vdW-DF predicts that Ta$_2$CrCo in P4/mmm has a density of states N(E) averaged over approximately E$_F$ ± 0.2 eV of 0.872 states/eV per atom and a Fermi velocity averaged over the Fermi surface of 2.901 10⁵ m/s.